compound	space group	theory	result
tetragonal Cd2 Hg1 S2 Te1	I-4m2	PET-OMat-S (machine-learned potential)	formation energy per atom -0.4 eV atom⁻¹
rhombohedral At2 Pb1	R-3m	r2SCAN+rVV10	electron effective mass m* 0.22 m_0
trigonal La1 Na1 O8 S1 Se1	P3m1	r2SCAN meta-GGA	calculated VBM–CBM gap 4.6 eV
LaHfNbO6	P312	SCAN	calculated minimum vertical band gap 4.385 eV